Simulation summary

Within r²SCAN on HSE06 geometries, a complex of an oxygen monovacancy and a sulfur substitutional on oxygen in alpha-quartz silica (charge +1, spin 1/2, about C1 symmetry, nucleus: O with 2 Si at 1.61 Å, 1.61 Å from the atom with the most spin) (remark: this charge is never the stable one) is found to have a ¹⁷O NQCC of -5.09 MHz and a ∫(ρ↑ − ρ↓) dV over the atom's Voronoi cell of 0.052 electrons. Within r²SCAN+rVV10, the reaction Mn(OCH3)* + Cl* → Mn vacancy + MnCl(OCH3)(g) at a top Mn atom (originally bonded to 5 Cl) on (10-14) facet of MnCl2 (simulation cell with a 1.58 nm² cross-section parallel to the surface) (remark: not checked against measurements) is found to have an energy cost of releasing the etch product from the surface into the gas phase of 3.20 eV. Within optB88-vdW//rev-vdW-DF2, the reaction Ir(acac)(CO)2* + O* → Ir(CO)2* + CH3C(O)2CHC(CH3)O* on Ir(100) (acac: acetylacetonate) (remark: this method puts whole depositions too far uphill) is found to have a ΔEr (each adsorbed species calculated separately) of -0.19 eV. Within DFT (r2SCAN), the 11 O atoms (those within 4 Å of the defect) at interstitial H (charge -1; as H on metal; nearest metals Ga at 1.8 Å, In at 1.9 Å, Ga at 2.8 Å, Ga at 3.0 Å and Zn at 3.2 Å) in amorphous In-Ga-Zn oxide (In:Ga:Zn = 1:4:1) (remark: not checked against measurements; a learned potential made the glass; usually not the lowest form at this charge; without the cell's charged background, about 0.2 eV higher per unit of positive charge) is found to have an initial-state contribution to the mean oxygen 1s binding-energy shift from the same atoms in the absence of the defect of -0.24 eV. Within DFT (r2SCAN), (111) cleavage through a layer of interstitial H in cubic rhodium (space group Fm-3m) (1 H per 2 primitive in-plane unit cells (planar density 8.0 × 10¹⁴ cm⁻²), electrically neutral cell, fracture plane between layers initially 2.19 Å apart) is found to have a decohesion stress at 0.25 Å opening without atomic relaxation of 25.0 GPa, a decohesion stress at 0.45 Å opening without atomic relaxation of 29.0 GPa, a decohesion stress at 0.65 Å opening without atomic relaxation of 27.2 GPa, a decohesion stress at 0.9 Å opening without atomic relaxation of 21.9 GPa, a decohesion stress at 1.4 Å opening without atomic relaxation of 11.5 GPa and a decohesion stress at 2.2 Å opening without atomic relaxation of 3.55 GPa. the gas-phase dissociative ionization e⁻ + MoCpBr2 → MoBr2 + Cp⁺ + 2 e⁻ was studied in CCSD(T)//ωB97X-D3(BJ) (remark: not checked against measurements), where its thermodynamic threshold energy at 0 K equals 12.42 eV. A complex of a nitrogen monovacancy and a zinc substitutional on gallium in gallium nitride (charge +1, spin 1/2, about Cs symmetry, nucleus: Ga with 4 N at 1.93 to 2.00 Å, 5.28 Å from the atom with the most spin, mean of 2 alike) was studied in PBEsol on HSE06 geometries (remark: this charge is never the stable one; rough, as it's sensitive to the k-mesh; the isotropic part lacks core polarization), where its Fermi contact term for ⁶⁹Ga equals 27.0 MHz and its Ga-69 dipolar hyperfine constant A_dip (A∥ = A_iso + 2A_dip) equals 1.75 MHz. Within rev-vdW-DF2, the SiCl/WSi2(112) adsorption system (tetragonal phase, Si-terminated, 14.5 Si/nm² preadsorbed) (1.24 nm² of surface per periodic cell) (remark: the surface itself rearranges; the layer rearranges into a lower form than its reference; the search may have missed a lower arrangement of the layer) is found to have a nearest-neighbor distance from adsorbate Si to surface Si of 2.30 angstrom and a d_Si–Cl of the adsorbed species of 2.09 angstrom. Within r²SCAN molecular dynamics, one impact of a neutral 35 eV Ar atom on uncovered amorphous Al2O3 surface (incidence angle 0° from the normal, aiming point displaced 0.1 Å from the centre of the widest gap between the outermost atoms, closest approach of the incident line 0.60 Å to O 1.6 Å down and 1.78 Å to Al 1.7 Å down from the top, substrate temperature 0 K, depths taken below the uppermost host atom, with negative values above it) (remark: one trajectory, not a mean; a learned potential made the glass) is found to have a ΔPE at 279.1 fs of 11.92 eV. Within HSE06 ΔSCF on r²SCAN+rVV10 geometries, a C atom (in C6H18N3Zr; bonded to 3 H and N; one of 6 alike) of the adsorbed product of the step O-H* + Zr(NMe2)4 → O-Zr(NMe2)3* + HNMe2 on Ge(100)-(2×1), with one OH and one H on each dimer, and every OH on the same side of the row (coverage 0.78 per nm²) (remark: its lab check passed, but had no case like this; the product may have lower forms) is found to have a C 1s core ionization energy (relative to the vacuum level of the surface with no adsorbate, calibrated using one experimental peak) of 290.38 eV. Within G0W0@r²SCAN + r²SCAN relaxation energies, a silver substitutional on dysprosium in bixbyite dysprosium oxide (lattice site of multiplicity 8 and Wyckoff letter a, bonded to 6 O, bond lengths averaging 2.28 Å) (remark: less sure for a partly filled d or f shell; the host's gap may be too narrow; not converged with the cell's size; not checked against measurements) is found to have a (-1/-2) level relative to the valence band maximum of 2.48 eV. Within ωB97X-D3(BJ), the addition reaction VOCl3 + Si2H6 → V(SiH3O)(SiH3)Cl3 in the gas phase (remark: a species has a lower, rearranged form) is found to have a V Hirshfeld charge (product) of 0.34 e and a Hirshfeld atomic charge of the silicon at the reaction centre in the product of 0.43 e. A tin substitutional on phosphorus in cubic GaAl3P4 (space group P-43m) (alloy with ordered site occupancies) was studied in r²SCAN with HSE06 band edges (remark: a charge may not be stable; may be too deep; this method missed its lab check), where its (+2/+1) level relative to the valence band maximum equals 0.12 eV and its (+2/+1) level's depth below the conduction band minimum equals 2.19 eV. Within DFT (r2SCAN), interstitial O near the interface of amorphous SiO2 on amorphous InGaZnO4 (model 2) (1.9 Å into the amorphous SiO2 from interface 2, bonded to 1 O at charge +1, bonded to 1 In + 1 Si at charge -2, Fermi level at the VBM of amorphous InGaZnO4, against O2 molecules) (remark: one site in one model; includes a wider rearrangement of the stack; the defect moves or rebonds away from this site; not converged with the cell's size; not checked against measurements) is found to have an E^f (q = -1) of 2.29 eV and an E^f (q = -2) of 2.65 eV. Within DFT (r2SCAN), the Σ13 (320)[001] symmetric tilt grain boundary in fcc Cu (tensile test perpendicular to the GB plane at 0 K with fixed in-plane lattice parameters, 50-site bicrystal 3.6 Å wide at its narrowest, GBs 13 Å apart, E_cut = 450 eV) (remark: not checked against measurements; usually a few % past an instability) is found to have a maximum normal stress in a first-principles tensile test of 15.6 GPa. A complex of an oxygen monovacancy and an aluminum substitutional on gallium in beta-gallium oxide (space group C2/m) (Ga site with 6 O neighbours at a mean 2.00 Å and O site with 4 Ga neighbours at a mean 2.01 Å, magnetic moment 0 μ_B at q = +2 and 1 μ_B at q = +1, metastable configuration at q = +1) was studied in DD-r²SCAN (remark: one charge is never the lowest (negative U); it has rearranged away from the named sites; the pair isn't bound at some charges; from an extrapolated curve; such values missed their lab check), where its Franck–Condon relaxation energy in charge state +1 after a vertical transition from charge state +2 equals 0.95 eV and its Huang-Rhys parameter for charge state +1, from the relaxed geometry of charge state +2 equals 29.